{"formula": "ZnZr3N4", "sg": "I4/mmm, no. 139", "xc": "DFT-PBEsol", "elastic tensor component C33 [GPa]": 438.3, "elastic tensor component C44 [GPa]": 130.6, "polycrystalline Poisson's ratio ν (Hill average)": 0.247, "speed of sound (longitudinal, polycrystalline) [km/s]": 7.915, "transverse wave speed c_T in a polycrystalline solid [km/s]": 4.590, "elastic-constant Debye temperature T_D [K]": 672.5}
{"formula": "YTi2Al6", "sg": "P6/mmm, no. 191", "xc": "hybrid DFT (HSE06)", "elastic tensor component C33 [GPa]": 149.4, "elastic tensor component C44 [GPa]": 76.80, "polycrystalline Poisson's ratio ν (Hill average)": 0.237, "speed of sound (longitudinal, polycrystalline) [km/s]": 7.150, "transverse wave speed c_T in a polycrystalline solid [km/s]": 4.196, "elastic-constant Debye temperature T_D [K]": 534.1}
{"formula": "LuAuO2", "sg": "P6_3/mmc, no. 194", "xc": "hybrid DFT (HSE06)", "elastic tensor component C33 [GPa]": 317.8, "elastic tensor component C44 [GPa]": 13.57, "polycrystalline Poisson's ratio ν (Hill average)": 0.372}
{"formula": "BaCaCd2Ag2", "sg": "P-3m1, no. 164", "xc": "hybrid DFT (HSE06)", "elastic tensor component C33 [GPa]": 35.78, "elastic tensor component C44 [GPa]": 12.10, "polycrystalline Poisson's ratio ν (Hill average)": 0.319, "speed of sound (longitudinal, polycrystalline) [km/s]": 2.913, "transverse wave speed c_T in a polycrystalline solid [km/s]": 1.501, "elastic-constant Debye temperature T_D [K]": 162.8}
{"formula": "HfPdCuGe2", "sg": "I-4m2, no. 119", "xc": "DFT-PBEsol", "elastic tensor component C33 [GPa]": 232.4, "elastic tensor component C44 [GPa]": 52.19, "polycrystalline Poisson's ratio ν (Hill average)": 0.378}
{"formula": "La2PtRhP2", "sg": "P-6m2", "xc": "DFT-PBEsol", "elastic tensor component C33 [GPa]": 161.2, "elastic tensor component C44 [GPa]": 42.88, "unscreened plasma energy averaged over polarisation directions [eV]": 3.309, "ω_p (basal plane) [eV]": 4.011, "Drude plasma frequency for light polarized along c [eV]": 0.821, "direction-averaged ρλ [10⁻¹⁶ Ω m²]": 25.82}
{"formula": "SrLaAg2Ga2", "sg": "P-3m1", "xc": "DFT-PBEsol", "elastic tensor component C33 [GPa]": 44.16, "elastic tensor component C44 [GPa]": 15.55, "unscreened plasma energy averaged over polarisation directions [eV]": 3.909, "ω_p (basal plane) [eV]": 4.099, "Drude plasma frequency for light polarized along c [eV]": 3.498, "direction-averaged ρλ [10⁻¹⁶ Ω m²]": 13.89}
{"formula": "SrLaAg2Bi2", "sg": "P-3m1, no. 164", "xc": "DFT-PBEsol", "elastic tensor component C33 [GPa]": 45.10, "elastic tensor component C44 [GPa]": 27.01, "polycrystalline Poisson's ratio ν (Hill average)": 0.288, "speed of sound (longitudinal, polycrystalline) [km/s]": 3.054, "transverse wave speed c_T in a polycrystalline solid [km/s]": 1.666, "elastic-constant Debye temperature T_D [K]": 181.8}
{"formula": "scheelite-type yttrium orthovanadate", "observed": "YVO4 (I41/amd): Poisson's ratio 0.33 (single crystal, Nd-doped)", "xc": "DFT-PBEsol", "elastic tensor component C33 [GPa]": 222.0, "elastic tensor component C44 [GPa]": 58.33, "polycrystalline Poisson's ratio ν (Hill average)": 0.326, "speed of sound (longitudinal, polycrystalline) [km/s]": 6.959, "transverse wave speed c_T in a polycrystalline solid [km/s]": 3.535, "elastic-constant Debye temperature T_D [K]": 520.6}
{"formula": "ordered Pt2Ge0.5Si0.5", "sg": "P4/mmm, no. 123", "xc": "DFT (r2SCAN)", "elastic tensor component C33 [GPa]": 244.8, "elastic tensor component C44 [GPa]": 53.93, "polycrystalline Poisson's ratio ν (Hill average)": 0.358, "speed of sound (longitudinal, polycrystalline) [km/s]": 4.412, "transverse wave speed c_T in a polycrystalline solid [km/s]": 2.074, "elastic-constant Debye temperature T_D [K]": 275.4}
{"formula": "BaMgAlSn2", "sg": "I-4m2, no. 119", "xc": "DFT-PBEsol", "elastic tensor component C33 [GPa]": 57.02, "elastic tensor component C44 [GPa]": 13.69, "polycrystalline Poisson's ratio ν (Hill average)": 0.338, "speed of sound (longitudinal, polycrystalline) [km/s]": 3.532, "transverse wave speed c_T in a polycrystalline solid [km/s]": 1.747, "elastic-constant Debye temperature T_D [K]": 193.4}
{"formula": "HfTiAg", "sg": "P4/nmm", "xc": "DFT-PBEsol", "elastic tensor component C33 [GPa]": 213.6, "elastic tensor component C44 [GPa]": 68.23, "polycrystalline Poisson's ratio ν (Hill average)": 0.313, "speed of sound (longitudinal, polycrystalline) [km/s]": 4.405, "transverse wave speed c_T in a polycrystalline solid [km/s]": 2.299, "elastic-constant Debye temperature T_D [K]": 291.4}
{"formula": "Zr3Ti3Ge2As", "sg": "P-62m, no. 189", "xc": "DFT-PBEsol", "elastic tensor component C33 [GPa]": 206.5, "elastic tensor component C44 [GPa]": 103.4, "polycrystalline Poisson's ratio ν (Hill average)": 0.252, "speed of sound (longitudinal, polycrystalline) [km/s]": 6.226, "transverse wave speed c_T in a polycrystalline solid [km/s]": 3.583, "elastic-constant Debye temperature T_D [K]": 456.5}
{"formula": "VTa2N3", "sg": "R32, no. 155", "xc": "hybrid DFT (HSE06)", "elastic tensor component C33 [GPa]": 938.0, "elastic tensor component C44 [GPa]": 263.3, "polycrystalline Poisson's ratio ν (Hill average)": 0.208, "speed of sound (longitudinal, polycrystalline) [km/s]": 7.580, "transverse wave speed c_T in a polycrystalline solid [km/s]": 4.603, "elastic-constant Debye temperature T_D [K]": 703.6}
{"formula": "ZrTi3Mo6Cr2", "sg": "R3m, no. 160", "xc": "DFT-PBEsol", "elastic tensor component C33 [GPa]": 285.1, "elastic tensor component C44 [GPa]": 59.12, "polycrystalline Poisson's ratio ν (Hill average)": 0.355, "speed of sound (longitudinal, polycrystalline) [km/s]": 6.089, "transverse wave speed c_T in a polycrystalline solid [km/s]": 2.890, "elastic-constant Debye temperature T_D [K]": 384.6}
{"formula": "ZrTi2Ru3", "sg": "P4/mmm, no. 123", "xc": "DFT-PBEsol", "elastic tensor component C33 [GPa]": 393.9, "elastic tensor component C44 [GPa]": 79.08, "unscreened plasma energy averaged over polarisation directions [eV]": 4.651, "ω_p (basal plane) [eV]": 4.775, "Drude plasma frequency for light polarized along c [eV]": 4.391, "direction-averaged ρλ [10⁻¹⁶ Ω m²]": 15.73}
{"formula": "LaZnAs", "sg": "P6_3/mmc, no. 194", "xc": "DFT-PBEsol", "elastic tensor component C33 [GPa]": 110.0, "elastic tensor component C44 [GPa]": 64.61, "polycrystalline Poisson's ratio ν (Hill average)": 0.270, "speed of sound (longitudinal, polycrystalline) [km/s]": 4.360, "transverse wave speed c_T in a polycrystalline solid [km/s]": 2.449, "elastic-constant Debye temperature T_D [K]": 291.0}
{"formula": "TiNb2AlC2", "sg": "P6_3/mmc, no. 194", "xc": "DFT-PBEsol", "elastic tensor component C33 [GPa]": 337.1, "elastic tensor component C44 [GPa]": 157.3, "polycrystalline Poisson's ratio ν (Hill average)": 0.227, "speed of sound (longitudinal, polycrystalline) [km/s]": 7.875, "transverse wave speed c_T in a polycrystalline solid [km/s]": 4.678, "elastic-constant Debye temperature T_D [K]": 658.7}
{"formula": "MgY2ScN", "sg": "P4/mmm, no. 123", "xc": "DFT-PBEsol", "elastic tensor component C33 [GPa]": 156.8, "elastic tensor component C44 [GPa]": 64.57, "polycrystalline Poisson's ratio ν (Hill average)": 0.216, "speed of sound (longitudinal, polycrystalline) [km/s]": 6.177, "transverse wave speed c_T in a polycrystalline solid [km/s]": 3.717, "elastic-constant Debye temperature T_D [K]": 444.3}
{"formula": "Sr3BAsO3", "sg": "P6_3/mmc, no. 194", "xc": "DFT-PBEsol", "elastic tensor component C33 [GPa]": 81.30, "elastic tensor component C44 [GPa]": 32.19, "polycrystalline Poisson's ratio ν (Hill average)": 0.224, "speed of sound (longitudinal, polycrystalline) [km/s]": 5.107, "transverse wave speed c_T in a polycrystalline solid [km/s]": 3.045, "elastic-constant Debye temperature T_D [K]": 374.2}
{"formula": "CaB2C2", "sg": "I4/mcm", "xc": "DFT (r2SCAN)", "elastic tensor component C33 [GPa]": 151.8, "elastic tensor component C44 [GPa]": 60.10, "polycrystalline Poisson's ratio ν (Hill average)": 0.209, "speed of sound (longitudinal, polycrystalline) [km/s]": 10.20, "transverse wave speed c_T in a polycrystalline solid [km/s]": 6.185, "elastic-constant Debye temperature T_D [K]": 926.1}
{"formula": "YLuO3", "sg": "R32, no. 155", "xc": "DFT-PBEsol", "elastic tensor component C33 [GPa]": 190.1, "elastic tensor component C44 [GPa]": 70.04, "polycrystalline Poisson's ratio ν (Hill average)": 0.307, "speed of sound (longitudinal, polycrystalline) [km/s]": 5.724, "transverse wave speed c_T in a polycrystalline solid [km/s]": 3.023, "elastic-constant Debye temperature T_D [K]": 419.0}
{"formula": "HgZn4SSe4", "sg": "R3m, no. 160", "xc": "DFT-PBEsol", "elastic tensor component C33 [GPa]": 118.5, "elastic tensor component C44 [GPa]": 22.00, "polycrystalline Poisson's ratio ν (Hill average)": 0.324, "speed of sound (longitudinal, polycrystalline) [km/s]": 4.054, "transverse wave speed c_T in a polycrystalline solid [km/s]": 2.068, "elastic-constant Debye temperature T_D [K]": 243.0}
{"formula": "CsCd4Bi3", "sg": "P4/mmm, no. 123", "xc": "hybrid DFT (HSE06)", "elastic tensor component C33 [GPa]": 24.13, "elastic tensor component C44 [GPa]": 7.83, "polycrystalline Poisson's ratio ν (Hill average)": 0.295, "speed of sound (longitudinal, polycrystalline) [km/s]": 2.144, "transverse wave speed c_T in a polycrystalline solid [km/s]": 1.156, "elastic-constant Debye temperature T_D [K]": 117.9}
{"formula": "AgAl4Si", "sg": "R-3m, no. 166", "xc": "DFT-PBEsol", "elastic tensor component C33 [GPa]": 136.8, "elastic tensor component C44 [GPa]": 31.65, "unscreened plasma energy averaged over polarisation directions [eV]": 6.010, "ω_p (basal plane) [eV]": 6.859, "Drude plasma frequency for light polarized along c [eV]": 3.777, "direction-averaged ρλ [10⁻¹⁶ Ω m²]": 14.07}
{"formula": "LaFe2C2", "sg": "I4/mmm, no. 139", "xc": "DFT-PBEsol", "elastic tensor component C33 [GPa]": 243.2, "elastic tensor component C44 [GPa]": 67.14, "polycrystalline Poisson's ratio ν (Hill average)": 0.273, "speed of sound (longitudinal, polycrystalline) [km/s]": 6.194, "transverse wave speed c_T in a polycrystalline solid [km/s]": 3.459, "elastic-constant Debye temperature T_D [K]": 500.7}
{"formula": "YCu4Zn2", "sg": "I4/mmm, no. 139", "xc": "hybrid DFT (HSE06)", "elastic tensor component C33 [GPa]": 180.4, "elastic tensor component C44 [GPa]": 25.57, "polycrystalline Poisson's ratio ν (Hill average)": 0.337, "speed of sound (longitudinal, polycrystalline) [km/s]": 4.371, "transverse wave speed c_T in a polycrystalline solid [km/s]": 2.169, "elastic-constant Debye temperature T_D [K]": 293.7}
{"formula": "BaCuSi2", "sg": "R-3m", "xc": "DFT-PBEsol", "elastic tensor component C33 [GPa]": 110.0, "elastic tensor component C44 [GPa]": 54.89, "unscreened plasma energy averaged over polarisation directions [eV]": 4.057, "ω_p (basal plane) [eV]": 4.434, "Drude plasma frequency for light polarized along c [eV]": 3.168, "direction-averaged ρλ [10⁻¹⁶ Ω m²]": 18.93}
{"formula": "Ta4WRu", "sg": "P4/mmm, no. 123", "xc": "DFT-PBEsol", "elastic tensor component C33 [GPa]": 362.5, "elastic tensor component C44 [GPa]": 87.45, "unscreened plasma energy averaged over polarisation directions [eV]": 5.639, "ω_p (basal plane) [eV]": 6.116, "Drude plasma frequency for light polarized along c [eV]": 4.539, "direction-averaged ρλ [10⁻¹⁶ Ω m²]": 10.94}
{"formula": "chalcopyrite CuBS2", "xc": "DFT-PBEsol", "elastic tensor component C33 [GPa]": 180.3, "elastic tensor component C44 [GPa]": 84.29, "polycrystalline Poisson's ratio ν (Hill average)": 0.276, "speed of sound (longitudinal, polycrystalline) [km/s]": 7.219, "transverse wave speed c_T in a polycrystalline solid [km/s]": 4.018, "elastic-constant Debye temperature T_D [K]": 555.6}
{"formula": "TiMoSeTe3", "sg": "P3m1, no. 156", "xc": "rVV10", "elastic tensor component C33 [GPa]": 47.35, "elastic tensor component C44 [GPa]": 9.59, "polycrystalline Poisson's ratio ν (Hill average)": 0.330}
{"formula": "Ir4Cu3", "sg": "R3, no. 146", "xc": "DFT-PBEsol", "elastic tensor component C33 [GPa]": 440.1, "elastic tensor component C44 [GPa]": 101.2, "polycrystalline Poisson's ratio ν (Hill average)": 0.321, "speed of sound (longitudinal, polycrystalline) [km/s]": 4.974, "transverse wave speed c_T in a polycrystalline solid [km/s]": 2.556, "elastic-constant Debye temperature T_D [K]": 361.8}